Calculated properties

Crystal; Space group; Method; Remark; Energy relative to the P-6m2 order with 0% unlike pairs [meV/atom]
MoWS4; Pmmn; BEEF-vdW; doubtful: it includes the strain energy of another functional's geometry; -2.249